crystal	space group	theory	result
Ca2Au4ZnSi3	P-4m2	r2SCAN	bare conduction-electron plasma energy E_p 5.51 eV; lowest principal unscreened plasma frequency 5.44 eV; lowest plasmon energy 13.92 eV; plasmonic quality factor −ε_1/ε_2 at 633 nm 0.20; solar absorptance of an opaque sample 37 %; luminous transmittance of a 10 nm thick film 34 %
rhombohedral perovskite CsGeBr3	-	r2SCAN+rVV10 shifted to the HSE06 gap	refractive index in the long-wavelength limit 2.27; ε_∞ 5.13; real refractive index (589 nm) 2.57; long-wavelength birefringence 0.021; double refraction for 589 nm light 0.054; threshold energy for direct absorption of 1 per micrometer 1.64 eV
CsGa3	No. 119	r2SCAN shifted to the HSE06 gap	n(E ⊥ c) at 589 nm 3.85; refractive index along the c axis at 589 nm 5.45
ScGaCr2O6	No. 146	HSE06	computed E_gap 4.33 eV
PbVWO6	No. 5	r2SCAN+U	computed E_g^dir 1.22 eV; computed band gap with SOC 1.14 eV
Ba2OF2	No. 72	HSE06	computed E_gap 4.30 eV
AmZr2F12	No. 12	r2SCAN	average atomic basin volume of americium from Bader analysis 13.9 Å3; average atomic basin volume of zirconium from Bader analysis 9.5 Å3; average atomic basin volume of fluorine from Bader analysis 13.4 Å3
CuFeF5	No. 2	r2SCAN+U	bulk modulus 43 GPa